Computed values

According to ωB97X-D3(BJ), gaseous As(SiH3)3⁻ (doublet, anion of: tris(silyl)arsine) has a shortest As-Si distance (center to ligand) of 2.296 Å, a longest As-Si distance (center to ligand) of 2.802 Å, a smallest Si-As-Si angle of 83 degrees and a largest Si-As-Si angle of 91 degrees.